low-density amorphous structure of InGaZnO<sub>4</sub> at 5.53 grams per cubic centimetre, O atom (neighbours Ga at 1.82 Å (which has 4 O), Ga at 1.86 Å (5 O), Zn at 2.07 Å (5 O)), defect-free, melt-quenched sample 2, broadened by 1 eV, energy scale aligned to the experimental peak of ZnO by r²SCAN with a full core hole (remark: such values missed their lab check; a learned potential made the glass) -> photon energy at which the O K-edge absorption cross section first reaches 0.25 Mb 532.37 eV, O K-edge XAS intensity-weighted average energy (IWAE, 528–548 eV) 538.85 eV, O K-edge NEXAFS peak position (1st of 2) 535.2 eV, energy of the 2nd of 2 maxima in the oxygen K-edge X-ray absorption spectrum 542.6 eV